Calculated properties

r²SCAN-D4/SMD//B3LYP-D4 with 12 explicit outer waters gives the reaction [Fe(C₁₀H₁₂N₂O₈)(H₂O)]⁻(aq) ⇌ [Fe(C₁₀H₁₂N₂O₈)(OH)]²⁻(aq) + H⁺(aq) (ligand, in any protonation state: ethylenediaminetetraacetate) (remark: the same calculation in ωB97M-V/SMD missed its lab check; the method's mean absolute error on like measurements is 2.6 log units) a pKa at 25 °C of 9.1.

r²SCAN-D4/SMD//B3LYP-D4 with 12 explicit outer waters gives [Bi(C₅H₇O₂)(H₂O)₆]²⁺ = [Bi(C₅H₇O₂)(OH)(H₂O)₂]⁺ + 3 H₂O + H⁺ (aqueous) (ligand, in any protonation state: acetylacetonate) (remark: the same calculation in ωB97M-V/SMD missed its lab check; the method's mean absolute error on like measurements is 2.6 log units) a pKa at 25 °C of 1.3.

ωB97M-V/SMD//B3LYP-D4 with 12 explicit outer waters gives [Au(C₅H₇O₂)(H₂O)₃]²⁺(aq) ⇌ [Au(C₅H₇O₂)(OH)(H₂O)₂]⁺(aq) + H⁺(aq) (ligand, in any protonation state: acetylacetonate) (remark: this method missed its lab check; the method's mean absolute error on like measurements is 1.6 log units) a pKa at 25 °C of -0.9 and a standard Gibbs energy of reaction at 25 °C of -5.1 kJ/mol.

LC-ωPBE-D3(BJ)/SMD//B3LYP-D4 with no outer waters and a literature proton hydration energy gives the aqueous equilibrium [Au(C2O4)(H2O)2]⁺ ⇌ [Au(C2O4)(OH)(H2O)] + H⁺ (ligand, in any protonation state: oxalate) (remark: the same calculation in ωB97M-V/SMD missed its lab check; the method's mean absolute error on like measurements is 4.1 log units) a pKa at 25 °C of -7.1.

PBE0-D3(BJ)/SMD//B3LYP-D4 with 12 explicit outer waters predicts that H⁺ release from aqueous [BaF(H₂O)₇]⁺ yielding dissolved [BaF(OH)(H₂O)₄] plus 2 H₂O (remark: the same calculation in ωB97M-V/SMD missed its lab check; the method's mean absolute error on like measurements is 2.2 log units) has a pKa at 25 °C of 13.6.

ωB97M-V/SMD//B3LYP-D4 with no outer waters and a literature proton hydration energy predicts that the aqueous dissociation step [As(C₆H₄O₂)(OH)₄]⁻ = [AsO₃(C₆H₅O₂)]²⁻ + H₂O + H⁺ (ligand, in any protonation state: catecholate) (remark: this method missed its lab check; the method's mean absolute error on like measurements is 4.1 log units) has a pKa at 25 °C of 11.7 and a standard Gibbs energy of reaction at 25 °C of 66.6 kJ/mol.

ωB97M-V/C-PCM//B3LYP-D4 with no outer waters and a literature proton hydration energy predicts that the acid ionization of [Ta(C₆H₄O₂)₂(OH)(H₂O)₂] to [Ta(C₆H₄O₂)₂(OH)₂]⁻ and H⁺ with loss of H₂O in aqueous solution (ligand, in any protonation state: catecholate) (remark: the same calculation in ωB97M-V/SMD missed its lab check) has a pKa at 25 °C of -6.5.

LC-ωPBE-D3(BJ)/SMD//B3LYP-D4 with no outer waters and a literature proton hydration energy predicts that the acid dissociation [Fe(C₁₀H₁₃N₂O₈)(H₂O)] ⇌ [Fe(C₁₀H₁₂N₂O₈)(H₂O)]⁻ + H⁺ in water (ligand, in any protonation state: ethylenediaminetetraacetate) (remark: the same calculation in ωB97M-V/SMD missed its lab check; the method's mean absolute error on like measurements is 4.1 log units) has a pKa at 25 °C of -0.6.

ωB97M-V/SMD//B3LYP-D4 with 12 explicit outer waters plus a DLPNO-CCSD(T) correction found without them gives [Ru(C₃H₃O₄)(H₂O)₄]⁺(aq) = [Ru(C₃H₂O₄)(H₂O)₄](aq) + H⁺(aq) (ligand, in any protonation state: malonate) (remark: the same calculation in ωB97M-V/SMD missed its lab check; the method's mean absolute error on like measurements is 1.9 log units) a pKa at 25 °C of 1.1.

PBE0-D3(BJ)/SMD//B3LYP-D4 with 12 explicit outer waters gives the conversion of aqueous [La(C₅H₇O₂)(H₂O)₇]²⁺ to [La(C₅H₇O₂)(OH)(H₂O)₅]⁺ and H⁺ accompanied by loss of one H₂O (ligand, in any protonation state: acetylacetonate) (remark: the same calculation in ωB97M-V/SMD missed its lab check; the method's mean absolute error on like measurements is 2.2 log units) a pKa at 25 °C of 8.4.

PBE0-D3(BJ)/SMD//B3LYP-D4 with 12 explicit outer waters gives the aqueous equilibrium [Sn(C2H3O2)(OH)3(H2O)2] ⇌ [Sn(C2H3O2)(OH)4(H2O)]⁻ + H⁺ (ligand, in any protonation state: acetate) (remark: the same calculation in ωB97M-V/SMD missed its lab check; the method's mean absolute error on like measurements is 2.2 log units) a pKa at 25 °C of 3.9.

LC-ωPBE-D3(BJ)/SMD//B3LYP-D4 with no outer waters and a literature proton hydration energy predicts that the reaction of [Y(C₄H₄O₆)(H₂O)₅]⁺ with H₂O in water to give [Y(C₄H₃O₆)(H₂O)₆] and H⁺ (ligand, in any protonation state: L-tartrate) (remark: the same calculation in ωB97M-V/SMD missed its lab check; the method's mean absolute error on like measurements is 4.1 log units) has a pKa at 25 °C of 14.2.

LC-ωPBE-D3(BJ)/SMD//B3LYP-D4 with no outer waters and a literature proton hydration energy gives the aqueous equilibrium [Mg(NO3)(H2O)5]⁺ ⇌ [Mg(NO3)(OH)(H2O)4] + H⁺ (ligand, in any protonation state: nitrate) (remark: the same calculation in ωB97M-V/SMD missed its lab check; the method's mean absolute error on like measurements is 4.1 log units) a pKa at 25 °C of 14.2.

PBE0-D3(BJ)/SMD//B3LYP-D4 with 12 explicit outer waters predicts that [Mn(H₃SiO₄)(H₂O)₅]⁺(aq) = [Mn(H₃SiO₄)(OH)(H₂O)₄](aq) + H⁺(aq) (ligand, in any protonation state: silicate) (remark: the same calculation in ωB97M-V/SMD missed its lab check; the method's mean absolute error on like measurements is 2.2 log units) has a pKa at 25 °C of 8.1.

r²SCAN-D4/SMD//B3LYP-D4 with 12 explicit outer waters gives the aqueous equilibrium [Au(C2H7NO)(H2O)]⁺ ⇌ [Au(C2H7NO)(OH)] + H⁺ (ligand, in any protonation state: ethanolamine) (remark: the same calculation in ωB97M-V/SMD missed its lab check; the method's mean absolute error on like measurements is 2.6 log units) a pKa at 25 °C of 3.5.

ωB97M-V/SMD//B3LYP-D4 with no outer waters and a literature proton hydration energy gives the reaction of [Fe(C₄H₄O₆)(H₂O)₃] with H₂O in water to give [Fe(C₄H₄O₆)(OH)(H₂O)₃]⁻ and H⁺ (ligand, in any protonation state: L-tartrate) (remark: this method missed its lab check; the method's mean absolute error on like measurements is 4.1 log units) a pKa at 25 °C of 11.2 and a standard Gibbs energy of reaction at 25 °C of 64.1 kJ/mol.

ωB97M-V/SMD//B3LYP-D4 with 12 explicit outer waters plus a DLPNO-CCSD(T) correction found without them predicts that the aqueous equilibrium [Zr(C2H3O2)2(OH)2(H2O)] ⇌ [Zr(C2H3O2)2(OH)3]⁻ + H⁺ (ligand, in any protonation state: acetate) (remark: the same calculation in ωB97M-V/SMD missed its lab check; the method's mean absolute error on like measurements is 1.9 log units) has a pKa at 25 °C of 5.1.

ωB97M-V/SMD//B3LYP-D4 with no outer waters and a literature proton hydration energy predicts that the acid ionization of [Cd(C₆H₄O₂)(H₂O)₃] to [Cd(C₆H₄O₂)(OH)(H₂O)]⁻ and H⁺ with loss of H₂O in aqueous solution (ligand, in any protonation state: catecholate) (remark: this method missed its lab check; the method's mean absolute error on like measurements is 4.1 log units) has a pKa at 25 °C of 10.4 and a standard Gibbs energy of reaction at 25 °C of 59.2 kJ/mol.

ωB97M-V/C-PCM//B3LYP-D4 with no outer waters and a literature proton hydration energy gives the acid dissociation [TiO(H₂PO₄)₂(H₂O)₃] ⇌ [Ti(H₂PO₄)₂(OH)₃(H₂O)]⁻ + H⁺ in water (ligand, in any protonation state: phosphate) (remark: the same calculation in ωB97M-V/SMD missed its lab check) a pKa at 25 °C of -2.4.

PBE0-D3(BJ)/SMD//B3LYP-D4 with 12 explicit outer waters gives [Ce(HO₂)₂(H₂O)₅]²⁺(aq) ⇌ [Ce(HO₂)(O₂)(H₂O)₅]⁺(aq) + H⁺(aq) (ligand, in any protonation state: peroxide) (remark: the same calculation in ωB97M-V/SMD missed its lab check; the method's mean absolute error on like measurements is 2.2 log units) a pKa at 25 °C of -0.3.